Calculated properties

Ge, substitutional manganese impurity, at the measured lattice, charge -2, spin 5/2, about Td symmetry, nucleus: Ge with 4 Ge at 2.44 to 2.45 Å, 8.0 Å from the atom with the most spin, mean of 12 alike
functional: HSE06
remark: the isotropic part lacks core polarization
isotropic ⁷³Ge hyperfine coupling a: -0.60 MHz
axial ⁷³Ge hyperfine coupling b (A∥ = a + 2b): -0.03 MHz

zinc-blende Si₀.₅Ge₀.₅, silver at the silicon position, an ordered alloy, charge +1, spin 1, about Cs symmetry, nucleus: Ge with 4 Si at 2.40 Å, 3.84 Å from the atom with the most spin, mean of 2 alike
functional: HSE06
remark: the isotropic part lacks core polarization
isotropic ⁷³Ge hyperfine coupling a: -3.63 MHz
axial ⁷³Ge hyperfine coupling b (A∥ = a + 2b): -1.11 MHz

α-quartz GeO₂ (space group P3₁21), hafnium at the germanium position, charge +1, spin 1/2, about C1 symmetry, nucleus: Ge with 4 O at 1.71 to 1.85 Å, 1.85 Å from the atom with the most spin
functional: HSE06
remark: the isotropic part lacks core polarization
isotropic ⁷³Ge hyperfine coupling a: 11.3 MHz
axial ⁷³Ge hyperfine coupling b (A∥ = a + 2b): 0.38 MHz

AlN, carbon-germanium pair (C_N–Ge_Al), charge +1, spin 1/2, about Cs symmetry, nucleus: Ge with 3 N at 1.88 to 1.89 Å and 1 C at 1.89 Å, part of the defect, 1.89 Å from the atom with the most spin
functional: r²SCAN on HSE06 geometries
remark: the isotropic part lacks core polarization
isotropic ⁷³Ge hyperfine coupling a: 14.4 MHz
axial ⁷³Ge hyperfine coupling b (A∥ = a + 2b): 0.42 MHz